Simulation summary

| crystal | symmetry | system | theory | remark | result |
|---|---|---|---|---|---|
| C10H12N2O8S2 | P-1 | +2% biaxial strain in the (001) plane, other dimensions held | HSE06+D3 | - | theoretical direct band gap 5.116 eV |
| Bi2AsSe2 | C2/m | cell parameters taken from Sb2AsSe2 | r2SCAN+D3(BJ) | - | average DOS within approximately ±0.2 eV of the Fermi level 0.030 states/eV per atom |
| TaSn2S2Se4 | P3m1 | - | r2SCAN+rVV10 | - | ΔH_f -0.62 eV atom⁻¹ |
| Ag2C2N2TeSe | P3m1 | - | r²SCAN | - | ΔH_f 0.33 eV atom⁻¹ |
| N2O | Pnma | +3.38% shear strain between [001] and [100] | rev-vdW-DF2 | doubtful | m_h* (harmonic average over directions) 7.758 m_e |
| BaLa2FeS5 | I4/mcm | spins alternating (101) planes | HSE | - | magnetic moment per atom 0.00 μ_B/atom |
| PtAuF4 | C2/m | - | GGA-PBEsol | - | wavenumber of the lowest-lying optical phonon at the Brillouin zone centre (negative if imaginary) -50.55 1/cm |
| ordered Cd0.5Zn0.5Se | P3m1 | - | PET-OMat-S+D3(BJ) (machine-learned potential) | - | wavenumber of the lowest-lying optical phonon at the Brillouin zone centre (negative if imaginary) 39.04 1/cm |